Formula & Symmetry & Case & Functional & Remark & Result \\
\hline
indium gallium zinc oxide (InGaZnO4) & P2/m & magnesium–oxygen defect pair (Mg_Zn–O_i), row-ordered Ga/Zn, charge state -2 & r2SCAN & - & Bader charge on a single Ga atom at 2.7 Å from the defect centre 1.94 e; Bader charge on a single O atom at 2.9 Å from the defect centre -1.32 e; Bader charge on a single O atom at 3.0 Å from the defect centre -1.37 e; mean QTAIM charge q(O) of 2 atoms 3.1 Å from the centre of the defect -1.31 e; Bader charge on a single Zn atom at 3.2 Å from the defect centre 1.36 e; Bader charge on a single O atom at 3.4 Å from the defect centre -1.31 e \\
α-cristobalite SiO2(101) with a single-silanol density of 4.9 nm⁻² & - & reaction O-H* + SiH2(NHtBu)2 → O-SiH(NHtBu)2* + H2 (first ligand exchange), A_cell = 1.63 nm² & transition-state theory on r2SCAN+rVV10 & this method missed its lab check on barriers & log10(kf/s⁻¹) at 100 °C starting from the adsorbed pre-reaction complex -6.6; log10(kf/s⁻¹) at 200 °C starting from the adsorbed pre-reaction complex -2.5; log10(kf/s⁻¹) at 300 °C starting from the adsorbed pre-reaction complex 0.1; log10(kf/s⁻¹) at 400 °C starting from the adsorbed pre-reaction complex 2.0 \\